Formula	Method	Remark	Total energy with respect to the P3221 structure [meV per atom]
NaCl-type mercury sulfide	r2SCAN meta-GGA	doubtful: it includes the strain energy of another functional's geometry	156.3